Computed values

DFT (r2SCAN) predicts that orthorhombic NdCoAl2 (Cmcm) (remark: 4f moments left out) has a net magnetization of 0.00 μ_B/atom.
r2SCAN+rVV10 predicts that tetragonal Hf2P3Se (P4/nmm) has a net magnetization of 0.00 μ_B/atom.
DFT (r2SCAN) predicts that monoclinic Hf3NbN5 (Cm) has a net magnetization of 0.00 μ_B/atom.
DFT (r2SCAN) predicts that tetragonal KNdTi2O6 (P4/mmm) (remark: 4f moments left out) has a net magnetization of 0.00 μ_B/atom.
r2SCAN+rVV10 gives cubic LiRuGa2 (Fm-3m) a net magnetization of 0.00 μ_B/atom.
hybrid DFT (HSE06) predicts that trigonal ordered Sc0.25Ga0.75N (P3m1) has a net magnetization of 0.00 μ_B/atom.
DFT (r2SCAN) gives UNi2Si2 (I4/mmm) a net magnetization of 0.00 μ_B/atom.
r2SCAN+rVV10 predicts that orthorhombic NaPd3H2 (Cmmm) has a net magnetization of 0.00 μ_B/atom.